amorphous Al2O3 with 7.2 F per nm², surface Al atom (bonded to F and 3 O, and to C of the adsorbate; 1.5 Å below the adsorbate-free surface's top heavy atom) beside intact adsorbed GaMe3, coverage 0.90 per nm² / PBEsol ΔSCF on r2SCAN+rVV10 geometries (remark: its lab check passed, but had no case like this; one small patch, and a learned potential made the glass; the surface is metastable, as it has a lower form; its calibration, in a metal, may not carry over; at best metastable, as a reacted form is lower; a bond of the surface opens) / Al 2p3/2 binding energy (referenced to the vacuum level of the adsorbate-free surface, calibrated to one measured line): 81.59 eV